Simulation summary

## CaO<sub>4</sub>Sc<sub>2</sub> in Pnma
r2SCAN+rVV10 results
density-of-states mass of the electrons: 1.11 mₑ
density-of-states mass of the holes: 2.73 mₑ
electrons' least distance to the next band, among the states near their edge: 0.21 eV
electron mass in the lightest direction: 0.64 mₑ
electron mass in the heaviest direction: 1.94 mₑ
distance from the electrons' edge to the other spin's: 0.00 eV

## Ag<sub>2</sub>In<sub>2</sub>STe<sub>3</sub> in C2
Boltzmann equation in r2SCAN+rVV10 results
share of the lattice thermal conductivity that is tunnelling between modes at 300 K by the Boltzmann equation in r2SCAN: 11.11 %
ratio of the best direction's lattice thermal conductivity to the worst's at 300 K by the Boltzmann equation in r2SCAN: 1.33
lattice thermal conductivity in its worst direction at 300 K by the Boltzmann equation in r2SCAN: 0.66 W/(m K)
mean width of the phonons, as a share of their frequency, at 300 K by the Boltzmann equation in r2SCAN: 5.82 %
mean lattice thermal conductivity at 300 K by the Boltzmann equation in r2SCAN: 0.80 W/(m K)

## InSb<sub>2</sub>Te in P4/mmm
r2SCAN+rVV10 results
formation energy: -0.14 eV per atom

## Cu<sub>2</sub>GeMgTe<sub>4</sub> in I-42m, gap: own, wavelength: 193, period: 100, width: 30, height: 150
r2SCAN+rVV10, with independent particles results
film's refractive index n at 193 nm: 1.69
film's extinction coefficient k at 193 nm: 2.23